AgBC4N4 (space group P-43m) was studied in AM05, where its theoretical max. energy gap near E_F equals 4.313 eV and its theoretical E_gap (HOMO-LUMO) equals 4.313 eV.